First-principles data

r2SCAN+rVV10 gives Mn2Pd3Ag4Au2 (C2/m) (no spin) a calculated electronic band gap of 0.00 eV.

r2SCAN meta-GGA predicts that Cr2Mo4Nb3 (P-3m1) (on the lattice of Nb3W2Mo4) has a calculated electronic band gap of 0.00 eV.

LDA (VWN) gives Mg2LaAs2 (P-3m1) (+4.5% biaxial strain in the (0001) plane) a calculated electronic band gap of 0.00 eV.

r2SCAN meta-GGA predicts that Co2Ni3PtSi6 (Pm) has a calculated electronic band gap of 0.00 eV.

PBEsol+DMFT predicts that CoGe3Pd3Ti2 (Amm2) has a calculated electronic band gap of 0.00 eV.

r2SCAN meta-GGA predicts that RuFeP2 (P21/m) (+0.5% biaxial strain in the (001) plane) has a calculated electronic band gap of 0.00 eV.

HSE06+D3 predicts that CF5NS2 (P-1) (+1% biaxial strain in the (100) plane) has a calculated electronic band gap of 4.77 eV.

DSH+SOC gives Hg2MgTe6Zn3 (Pmm2) (at 2 GPa) a calculated electronic band gap of 1.56 eV.

HSE06 hybrid DFT gives FeIr4 (C2/m) (-3% biaxial strain in the (001) plane, other dimensions held) a calculated electronic band gap of 0.00 eV.

v2-sregTM gives La2SbSe (Imma) a calculated electronic band gap of 0.00 eV.

rVV10 predicts that C5H6N2O4 (P-1) has a calculated electronic band gap of 3.06 eV.

TASK gives Sr4Hf3O10 (I4/mmm) (at 15 GPa) a calculated electronic band gap of 5.21 eV.

HSE06 hybrid DFT predicts that Co7Ni3 (C2/m) has a calculated electronic band gap of 0.00 eV.

r2SCAN+D3(BJ) predicts that ordered ScSbS1.5Te1.5 (P2/m) has a calculated electronic band gap of 0.00 eV.

rev-vdW-DF2 gives HfSn2Te6 (C2/m) (-1.5% uniaxial strain along [001]) a calculated electronic band gap of 0.00 eV.

DFT (PBEsol) predicts that O2PTi3 (P-3m1) has a calculated electronic band gap of 0.00 eV.

r2SCAN+D4 predicts that C4H10N2O2 (Pnma) (+1.6% biaxial strain in the (100) plane) has a calculated electronic band gap of 4.78 eV.

HSEsol predicts that AsBaFZn (P4/nmm) has a calculated electronic band gap of 0.98 eV.

BEEF-vdW predicts that Ag2AuPt (R-3m) has a calculated electronic band gap of 0.00 eV.

HSE12 gives Pd6SbTe2 (I4mm) a calculated electronic band gap of 0.00 eV.

HSE06 hybrid DFT gives BaEu4Y4 (I4/mmm) a calculated electronic band gap of 0.00 eV.

HSE06 hybrid DFT predicts that SrCaY4O8 (F-43m) (-1.6% biaxial strain in the (001) plane) has a calculated electronic band gap of 5.56 eV.

r2SCAN meta-GGA predicts that Cl3CoCs (P63/mmc) (remark: doubtful: the run may have ended in a false, metastable or unconverged electronic or spin state) has a calculated electronic band gap of 0.00 eV.

AM05 gives HfO10V2W (P4) (at 2.5 GPa) a calculated electronic band gap of 1.00 eV.